Computed values

According to r2SCAN+U, Ba2CeNiO5 (Cmc2_1) has a formation energy of -2.75 eV atom⁻¹. According to r2SCAN+rVV10, In4S7Sn (Pmn2_1) has a formation energy of -0.62 eV atom⁻¹. At the r2SCAN+U+rVV10 level, Br7KTi2 (P2_1/m) shows a formation energy of -1.54 eV atom⁻¹. According to r²SCAN, B5Eu2Os3 (C2) has a formation energy of -0.47 eV atom⁻¹. According to r²SCAN, AlAuCaGa (C2/m) has a formation energy of -0.63 eV atom⁻¹. According to r²SCAN, V6CrAl (Amm2) has a formation energy of -0.06 eV atom⁻¹. At the r2SCAN+U level, La2Np2O9 (P-1) shows a formation energy of -3.32 eV atom⁻¹. At the r²SCAN level, CoFeTi2 (Fm-3m) shows a formation energy of -0.32 eV atom⁻¹. At the r2SCAN+rVV10 level, LaBi2Sb2 (Cmcm) shows a formation energy of -0.53 eV atom⁻¹. According to r²SCAN, BiNaS2 (R-3m) has a formation energy of -0.88 eV atom⁻¹. According to r²SCAN, CrHf2Ir (P4/mmm) has a formation energy of -0.49 eV atom⁻¹. At the r²SCAN level, Heusler AuCuZn2 shows a formation energy of -0.16 eV atom⁻¹.